## bare TiN(111), ending in Ti, surface Ti atom (bonded to 3 N; level with the surface's top heavy atom; one of 12 alike)
r²SCAN ΔSCF on r²SCAN+rVV10 geometries results
remark: its lab check passed, but had no case like this; its calibration, in a metal, may not carry over
binding energy of the Ti 2p3/2 photoemission line (zero at the Fermi level, calibrated using one measured line): 453.93 eV